Simulation summary

solid Ti(C5H4SiMe3)(C7H7) (C5H4SiMe3 has SMILES C[Si](C)(C)c1cc[cH-]c1, C7H7 has SMILES C1=CC=C[CH-]C=C1), molecular crystal, P21/c symmetry, primitive-cell Z = 4, hypothetical structure with the Zr analogue as template
functional: rev-vdW-DF2
mean r(Ti–C): 2.264 Å
smallest intermolecular C–H separation: 2.55 Å
shortest intermolecular H···H distance: 2.13 Å
shortest intermolecular C···C distance: 3.47 Å